DFT results

HSE06 predicts that S on O's site next to interstitial O in α-quartz SiO2 [P3221] (charge -1, spin 1/2, about C1 symmetry, nucleus: S with 1 Si at 2.09 Å and 1 O at 2.40 Å, part of the defect and with the most spin) (remark: this charge is never the stable one) has a ³³S quadrupolar coupling constant C_Q of -37.5 MHz, an EFG asymmetry parameter η of 0.66, a net spin within the atom's Voronoi cell of 0.743 electrons, a s-orbital spin population in the atom's PAW sphere of 0.013 electrons, a p-orbital spin population in the atom's PAW sphere of 0.470 electrons and a d-projected spin magnetization within the atom's PAW sphere of 0.001 electrons.